r²SCAN run on AcLaTl2Se3S in Pm finished: orientationally averaged effective hole mass (harmonic average) = 0.375 m0, largest normal-mode wavenumber at the simulation cell's Brillouin-zone center = 205.4 cm^-1, ΔH_mix relative to AcLaTl2Se4 (P2/m) and AcLaTl2S4 (P2/m) = 2.885 meV/atom
PBEsol run on ordered Sr2Ge0.5Sn0.5 in R-3m finished: orientationally averaged effective hole mass (harmonic average) = 0.464 m0, Hill shear modulus = 16.48 GPa, Hill-averaged Young's modulus = 41.31 GPa, stiffness matrix element C11 = 48.05 GPa, stiffness matrix element C12 = 16.41 GPa
r²SCAN run on TiSn2C3 in P63mc finished: orientationally averaged effective hole mass (harmonic average) = 0.487 m0
LDA run on TiAuIn in F-43m finished: orientationally averaged effective hole mass (harmonic average) = 0.964 m0, Hill shear modulus = 48.93 GPa, Hill-averaged Young's modulus = 130.6 GPa, stiffness matrix element C11 = 179.3 GPa, stiffness matrix element C12 = 107.5 GPa